[DD-r2SCANH] Ba3As2S8 (P-3m1), -0.75% biaxial strain parallel to (0001): calculated band gap = 2.7 eV
[r2SCAN+D3(BJ)] AlBiSe (P21/m): volume = 30 Å³/atom